Simulation summary

Q: What does r2SCAN ΔSCF on r2SCAN+rVV10 geometries give for a C atom (in C2H5; bonded to 3 H and C; one of 2 alike) of the adsorbed product of the step ZnEt* → Zn* + Et* (earlier: ZnEt2 dissociates at its bond to Et) on bare Ge(100), with buckled dimers (p(2×2)) (coverage 0.78 per nm²) (remark: not checked against measurements; the product may have lower forms)?
A: The core-level C 1s binding-energy shift relative to C bonded to 3 H and C in gaseous ZnEt2 is -0.86 eV, the initial-state part of the C 1s shift (relative to C bonded to 3 H and C in gaseous ZnEt2) is 0.94 eV and the screening part of the C 1s XPS binding-energy shift relative to C bonded to 3 H and one C in gas-phase DEZ is -1.80 eV.

Q: What does RPBE//rev-vdW-DF2 give for the reaction MoCl5(g) + 11/2 SiHCl3(g) + H2(g) → MoSi2(s) + 7/2 SiCl4(g) + 15/2 HCl(g) (remark: this method missed its lab check, putting depositions too far uphill)?
A: The reaction energy without zero-point or thermal corrections is 1.24 eV, the Gibbs free energy of reaction at 200 °C and 1 bar partial pressure of each gas is -0.61 eV, the Gibbs free energy of reaction at 300 °C and 1 bar partial pressure of each gas is -0.97 eV and the Gibbs free energy of reaction at 400 °C and 1 bar partial pressure of each gas is -1.33 eV.

Task: estimate the BEEF-vdW on rev-vdW-DF2 geometries result for an ordered monolayer of the alkyne C20H38 (R-C≡CH → RCC* + ½ H2, R = octadecyl) on (0001) face of bare cobalt (3.81 molecules per nm², 1 per cell) (remark: not checked against measurements).
Answer: reaction energy per molecule relative to the uncoated surface and gas-phase molecules (negative = favorable) -2.53 eV and substrate workfunction (WF) before SAM deposition 5.13 eV

Q: What does DFT (LDA) give for yttrium-substituted rock-salt MgO with 2 Mg vacancies, 4 Y for Mg per 16 formula units (lowest arrangement found, stress-free, space group C2, pseudocubic axes a ≤ b ≤ c) (remark: not checked against measurements)?
A: The lattice constant a is 4.258 Å, the b is 4.418 Å, the cell parameter along the c axis is 4.418 Å, the V per formula unit is 20.76 Å^3 and the greatest deviation of any interaxial angle from 90° is 1.4 deg.

Q: What does DFT-HSE06 give for Y substituting for Al next to a N vacancy defect in wurtzite aluminium nitride in P6_3mc (charge +2, spin 1/2, about Cs symmetry, nucleus: N with 4 Al at 1.85 to 1.94 Å, 1.85 Å from the atom with the most spin, mean of 2 alike)?
A: The smallest-magnitude principal value of the ¹⁴N hyperfine tensor is 4.45 MHz, the ¹⁴N principal hyperfine coupling constant (middle by magnitude) is 4.49 MHz, the ¹⁴N HFC tensor principal value of greatest magnitude is 7.19 MHz and the part of the ¹⁴N hyperfine constant a_iso due to core-electron spin polarization is -0.71 MHz.

Q: What does DFT-PBEsol give for the band of the bend of NH bonded to two Si (5 modes per cell) at the reacting site before the step N-H* + HfCl4 → N-HfCl3* + HCl on β-phase Si3N4 (10-10) surface with areal densities of 4.5 NH2/nm² and 4.5 NH/nm² (1.3 nm² cell) (remark: not checked against measurements; rough, from few k-points)?
A: The absolute IR intensity A per cell (E ∥ surface, both directions summed) is 1100 km/mol.

Q: What does r2SCAN with HSE06 band edges give for Ir substituting for Mg in rutile magnesium difluoride?
A: The max. stable charge state q is 2 e.

Task: estimate the HISS result for Os substituting for Sn in cassiterite (stannic oxide) (net spin 3 μB at charge +1 and 2 μB at charge 0) (remark: such values missed their lab check).
Answer: Franck–Condon relaxation energy in charge state +1 after a vertical transition from charge state 0 0.77 eV, Huang–Rhys factor on the q = +1 potential energy surface, starting from the q = 0 structure 15, effective phonon frequency ħΩ for charge state +1 in the +1/0 configuration coordinate diagram 44 meV, Franck–Condon relaxation energy in charge state 0 after a vertical transition from charge state +1 0.77 eV, Huang–Rhys factor on the q = 0 potential energy surface, starting from the q = +1 structure 15 and effective phonon frequency ħΩ for charge state 0 in the +1/0 configuration coordinate diagram 44 meV

Q: What does DFT-PBEsol give for F diffusion along the fcc Cu Σ3[1-10](111) STGB (remark: the same calculation in r2SCAN missed its lab check)?
A: The ΔE_seg (reference: most stable solute site in bulk Cu, negative = segregation favored) is 0.01 eV.

Task: estimate the r2SCAN-D4//ωB97X-D3(BJ) result for the gas-phase reaction TaCl5 + PH3 → Ta(PH2)Cl4 + HCl (remark: the same calculation in ωB97M-V missed its lab check on activation energies; the saddle lies below the separated products).
Answer: activation enthalpy ΔH‡ at 298 K for the singlet pathway from isolated reactants 80.7 kJ/mol

Task: estimate the DFT-r2SCAN result for Y substituting for Hf next to an O vacancy defect in HfZrO4 (hafnium zirconate) in Pc (polar orthorhombic phase, Hf and Zr in alternate (001) planes, charge -1, on the O site with 2 Hf at 2.12 to 2.24 Å and 2 Zr at 2.15 to 2.26 Å) (remark: such values missed their lab check, which had only other elements; the frozen core may make Hf's shifts 10 to 20% too large).
Answer: initial-state shift in Hf 4f core-electron binding energy (ΔCEBE) from its perfect-crystal value, for a single atom 2.8 Å from the defect center -0.41 eV

Task: estimate the DFT-r2SCAN result for an O atom (bonded to 2 In and 2 Zn; 3.59 Å from the defect) at interstitial H (charge +1; as a hydroxyl; nearest metals Zn at 2.5 Å, In at 2.6 Å, In at 2.7 Å, In at 2.9 Å and In at 3.1 Å) in amorphous InZnO_x (In/Zn = 5/1) (remark: not checked against measurements; a learned potential made the glass; without the cell's charged background, about 0.2 eV higher per unit of positive charge; with the core hole its sign may differ).
Answer: initial-state O 1s core-level shift (CLS) from the mean O binding energy in the defect-free film -0.33 eV and ΔE_B(O 1s, initial state) with respect to the same site in the defect-free cell -0.06 eV

Q: What does ωB97M-V/SMD//B3LYP-D4 give for the aqueous cleavage of the Si-H bond of SiH2(NH2)-H (a cluster model of hydrogen-rich nitride or polysilazane) by F⁻ (3 further explicit waters, etchant at 1 mol/L, associative path) (remark: this method missed its lab check)?
A: The electronic energy ΔE of the prereaction complex referenced to the free reactants is -21.2 kJ/mol, the ΔE_elec of TS1 (Si-F formation) vs. separated reactants is -20.4 kJ/mol, the electronic energy of formation of the first intermediate (adduct) from the isolated reactants is -29.1 kJ/mol, the electronic energy of the hydrogen-transfer transition state (TS2) referenced to the infinitely separated reactants is -10.1 kJ/mol, the ΔE_el(separated reactants → adduct IM2) is -32.4 kJ/mol and the electronic energy of the third transition state (formation of the Si–O bond) with respect to the isolated reactants is -9.4 kJ/mol.

Q: What does harmonic transition-state theory on rev-vdW-DF2 give for CH3OH* → CH2OH* + H* on Ir(111) with 2.5 nm⁻² of preadsorbed N,N'-dimethylacetamidinate (1.61 nm² cell, Me-amd: N,N'-dimethylacetamidinate) (remark: this method missed its lab check on clean surfaces' barriers)?
A: The log10 k_fwd (s⁻¹) at 200 °C is 4.6, the log10 k_fwd (s⁻¹) at 300 °C is 5.9, the log10 k_fwd (s⁻¹) at 400 °C is 6.8, the 300 °C reverse rate constant per site at unit coverages, log10(k/s⁻¹) is 6.6 and the log10(s_r) at 300 °C, with s_r the reactive sticking coefficient without blocking by the layer is -3.9.

Q: What does r2SCAN+rVV10 give for the reaction O-SiCl3* + H2 → O-SiHCl2* + HCl (co-reactant's ligand exchange; following O-H* + SiCl4 → O-SiCl3* + HCl; the grafted Si is bonded to one O of the surface) on (101)-oriented alpha-cristobalite SiO2 with a silanol number of 4.9 OH/nm2 (all single silanols) (1.63 nm² cell)?
A: The TS bond length of the new H-Cl bond is 1.83 Å, the TS bond length of the new Si-H bond is 1.72 Å, the H-H distance at the transition state (a bond that the reaction breaks) is 0.86 Å, the saddle-point distance R(Si···Cl) of the bond broken in the reaction is 2.60 Å and the TS imaginary frequency (lower bound) is 547 cm-1.

Task: estimate the r2SCAN+rVV10 result for F adsorbed on clean Au(111), coverage 10.3 nm⁻² (0.87 nm² cell) (remark: a rebuilt layer, which a real surface needn't reach).
Answer: mean Bader charge of lifted surface Au bonded to 2 F from the added atoms, before modification -0.04 e, final mean Bader charge on lifted surface Au with 2 bonds to added F 0.73 e, Au–Au distance prior to modification, averaged over the intact back bonds of a lifted surface Au that ends up bound to 2 added F 2.900 Å and average length of the intact Au–Au back bonds after surface modification, for a lifted surface Au bonded to 2 added F 3.096 Å

Q: What does r2SCAN+rVV10 give for the band of the Al-C stretch of CH3 bonded to Al (mixed with the rock of CH3 bonded to Al; one mode per cell) at the reacting site before the step Cl* + AlMe2* → AlMe2Cl (earlier: AlMe2Cl monomer dissociates at its bond to Cl) on bare Rh(111) (1.0 nm² cell) (remark: such values missed their lab check in r2SCAN+rVV10)?
A: The vibrational frequency in the harmonic approximation is 677 cm-1 and the harmonic wavenumber ν̃ of the deuterated analogue (D instead of H) is 623 cm-1.

Task: estimate the binary-encounter-Bethe (BEB) theory on G0W0 levels//ωB97X-D3(BJ) result for gaseous SiH(OMe) (name: hydrido(methoxo)silicon) (remark: not checked against measurements).
Answer: total electron-impact ionization cross section at 70 eV 8.67 Å², total electron-impact ionization cross section at 100 eV 8.33 Å², total electron-impact ionization cross section at 200 eV 6.51 Å², total electron-impact ionization cross section at 500 eV 3.78 Å² and total electron-impact ionization cross section at 1000 eV 2.28 Å²

Task: estimate the DFT-r2SCAN result for an O atom (bonded to 2 In and 2 Zn; 2.60 Å from the defect) at two interstitial H from a split H2 (charge 0; as one H on metal and a hydroxyl; the metals nearest to either H are Zn at 1.8 Å, In at 2.0 Å, Zn at 2.5 Å, In at 2.6 Å and In at 2.6 Å) in amorphous In-Zn oxide (In:Zn = 2:1) (remark: not checked against measurements; a learned potential made the glass; with the core hole its sign may differ).
Answer: initial-state O 1s core-level shift (CLS) from the mean O binding energy in the defect-free film -0.21 eV and ΔE_B(O 1s, initial state) with respect to the same site in the defect-free cell -0.27 eV

Task: estimate the r2SCAN+rVV10 result for W(CO)6 adsorbed on a bare In0.5Ga0.5As(110) slab (coverage 0.69 per nm², intact) (remark: the alloy is an ordered stand-in).
Answer: surface deformation energy 0.00 eV, ΔE_def of the adsorbate 0.02 eV, E_int between the deformed adsorbate and surface -0.61 eV and nonlocal dispersion contribution to the adsorption energy -0.37 eV

Q: What does PBE0-D3(BJ)//ωB97X-D3(BJ) give for the gas-phase silylation Pt(CH3)2(COD) + SiHCl3 → Pt(SiCl3)(CH3)(COD) + CH4 (cod: 1,5-cyclooctadiene) (remark: not checked against measurements)?
A: The enthalpy of reaction at 298 K is -137.0 kJ/mol.

Q: What does ωB97X-D3(BJ) give for the transition state of the gas-phase protolysis WCl6 + PH3 → W(PH2)Cl5 + HCl (singlet path)?
A: The imaginary frequency ν‡ (absolute value) is 494 cm-1 and the Hirshfeld charge of the first reactant fragment is -0.12 e.

Q: What does ωB97M-V/SMD//B3LYP-D4 give for the first intermediate in the aqueous cleavage of the Ge-O bond of GeF3-OSi(OH)3 (a cluster model of a silicate of Ge) by HCl (3 further explicit waters, etchant at 1 mol/L, its parts already together, associative path; at this point: adduct)?
A: The Wiberg bond index of the Ge–O bond to the leaving group is 0.70, the IAO charge on the central Ge atom is 1.71 e, the IAO charge q(O) of the leaving atom is -0.98 e and the Wiberg bond index (WBI) for the new Ge-Cl bond is 0.85.

Task: estimate the optB88-vdW//rev-vdW-DF2 result for adsorbed PH3 on Al/Ru-terminated RuAl(110) (remark: the same calculation in rev-vdW-DF2 missed its lab check on binding energies; some starts fell apart, so it may be short-lived).
Answer: ΔG_ads (harmonic approximation, 200 °C, 10 Pa) -0.53 eV, ΔG_ads (harmonic approximation, 300 °C, 10 Pa) -0.31 eV and ΔG_ads (harmonic approximation, 400 °C, 10 Pa) -0.09 eV

Q: What does DFT-PBEsol give for Ag substituting for In in rhombohedral ZnInGaO4 (IGZO) in R3m (ordered model, neutral, 2 unpaired electrons)?
A: The on-site spring constant k_min of silver in the most compliant direction is 11.6 eV/Å², the intermediate principal value of the onsite force-constant tensor Φ_ii of the silver atom is 17.5 eV/Å² and the on-site force constant of Ag along the stiffest direction is 17.5 eV/Å².

Q: What does DFT-r2SCAN give for an O atom (bonded to 4 Zn; 3.91 Å from the defect) at an O vacancy holding one H (charge -1; as H on metal; the missing O was bonded to 1 Ga and 3 Zn; nearest metals Ga at 1.6 Å, Zn at 1.8 Å, Zn at 2.1 Å, Zn at 2.7 Å and Ga at 3.2 Å) in amorphous Ga-Zn oxide (Ga:Zn = 1:5) (remark: such values missed their lab check; a learned potential made the glass; metals trap two of the electrons, and in HSE06 such forms are almost never as stable as charge +1)?
A: The C_Q(¹⁷O) is -2.15 MHz and the η_Q is 0.13.

Task: estimate the LAK on r2SCAN geometries result for an O atom (bonded to 4 Zn at 1.89 to 2.05 Å) in amorphous InZnO_x (In/Zn = 1/5) (defect-free, quenched sample 5) (remark: such values missed their lab check; a learned potential made the glass).
Answer: C_Q(¹⁷O) -1.81 MHz

Task: estimate the DFT (LDA) result for a bilayer of PtSSe (S-Pt-Se from the bottom) in AbC BaC stacking (sites lettered from the bottom, anions in capitals) (remark: not checked against measurements).
Answer: relative energy ΔE (reference: AbC AcB stacking) -15.74 meV per unit cell, interlayer spacing d (between the facing atomic planes) 2.610 Å, electrostatic potential of the top vacuum region relative to the bottom one 968.7 mV, rigid-layer shear mode frequency 22.5 cm-1 and interlayer breathing mode of rigid layers 33.4 cm-1

Task: estimate the r2SCAN with semicore states result for an O atom (bonded to 3 Ga at 1.87 to 1.96 Å) in non-crystalline In–Ga–Zn oxide with [In]:[Ga]:[Zn] = 1:2:1 (defect-free, quenched sample 7) (remark: such values missed their lab check; a learned potential made the glass).
Answer: C_Q(¹⁷O) 5.99 MHz

Q: What does PBEsol on rescaled r2SCAN geometries give for interstitial F in TiTaN2 in I41/amd (another low site, F next to 2 Ti and 1 Ta and 4 N, host N displaced off the lattice sites, 0.78 Å from the nearest ideal N site) (remark: not checked against measurements; the real crystal is probably full of vacancies, unlike this ideal one)?
A: The site energy relative to the r2SCAN ground-state site (F with 1 Ti, 2 Ta, 4 N neighbours, host N off lattice sites), no zero-point correction is -0.06 eV.

Task: estimate the r2SCAN-D4/SMD//B3LYP-D4 result for water attack on cluster-modeled SiBN (SiF3-NHBH2) with Si-N bond rupture in aqueous solution (3 further explicit waters, in pure water, associative path) (remark: this method missed its lab check; the change with temperature is unreliable; ωB97M-V's Si-N barriers are far below those from measured etch rates).
Answer: log10 of the Eyring rate constant per bond (s⁻¹) in pure water at 80 °C 5.8 and log10 of the Eyring rate constant per bond (s⁻¹) in pure water at 160 °C 5.6

Q: What does r2SCAN ΔSCF on r2SCAN+rVV10 geometries give for a C atom (in C3H7O; bonded to H, O and 2 C) of the adsorbed product of the step Ti(OiPr)4 → Ti(OiPr)3* + OiPr* on bare anatase TiO2(101) (coverage 0.86 per nm²) (remark: its lab check passed, but had no case like this; the product may have lower forms)?
A: The BE(C 1s) relative to E_vac of the surface prior to adsorption (single-line experimental calibration) is 291.66 eV.